First-principles data

r2SCAN+D3(BJ)-ATM predicts that Rb2CdF4 (I4/mmm) (+1.6% biaxial strain in the (001) plane, other dimensions held) (remark: without LO-TO splitting) has a highest phonon wavenumber at q = 0 (without LO–TO splitting) of 395 cm^-1.

PET-OMat-S (machine-learned potential) gives InBa2PO6 (Fm-3m, No. 225) ((001) biaxial strain, ε = +0.75%) a lowest zone-center optical phonon frequency (negative if imaginary) of 129.2 cm^-1.

PET-OMat-S (machine-learned potential) gives SnHfO3 (P21/m) (remark: without LO-TO splitting) a highest phonon wavenumber at q = 0 (without LO–TO splitting) of 652 cm^-1.

r²SCAN gives SnAu2Cu3 (C2/m, No. 12) (biaxially strained by -3% in the (010) plane, cell otherwise fixed) an average DOS within approximately ±0.2 eV of the Fermi level of 0.277 states/eV per atom.

PBEsol+SOC gives ZnCu2Zr (Fm-3m, No. 225) a formation energy of -0.24 eV atom⁻¹.

r²SCAN predicts that Hf3Zr3C (P1) has a ρ of 9.408 g cm⁻³, an avg. NN distance rNN of 2.267 Å, an a-axis lattice constant of 5.232 Å, a lattice parameter b of 5.623 Å, a unit-cell edge length c of 5.657 Å and a mean nearest-neighbour (NN) separation for hafnium of 2.252 Å.

r²SCAN predicts that Sr2Rh3Al (R-3m) has an average DOS within approximately ±0.2 eV of the Fermi level of 0.413 states/eV per atom, a direction-averaged ωp of 3.821 eV, a ħω_p,ab of 3.730 eV, a Drude ħω_p (c-axis component) of 3.996 eV, a ρ0λ averaged over transport directions of 18.32 10⁻¹⁶ Ω m² and an in-plane ρ0 × λ (⊥ c) of 18.57 10⁻¹⁶ Ω m².

rVV10 gives MoTlOCl4 (C2) a computed energy band gap of 0.39 eV.

PET-OMat-S (machine-learned potential) gives FeV2 (P-3m1, No. 164) (remark: without LO-TO splitting) a highest phonon wavenumber at q = 0 (without LO–TO splitting) of 303 cm^-1.

HSE06+D3(BJ) predicts that Lu2CCl2 (R-3m, No. 166) (P = 4.5 GPa) has a computed energy band gap of 1.58 eV.

r²SCAN gives hcp Ru (P63/mmc) (-3% uniaxial strain along [11-20]) an average strain perpendicular to the loading direction of 0.683 %.

r²SCAN gives LiInS2 (R3m) a lowest zone-center optical phonon frequency (negative if imaginary) of 60.25 cm^-1, a mean κ_lat (T = 300 K) of 12.07 W/mK, a phonon thermal conductivity κph in the plane normal to c at 300 K of 15.82 W/mK and a mean phonon thermal conductivity κph at 300 K, excluding phonon-isotope scattering of 12.22 W/mK. As measured, LiInS2 (Pna21) has a thermal conductivity of 0.076 W/(cm K).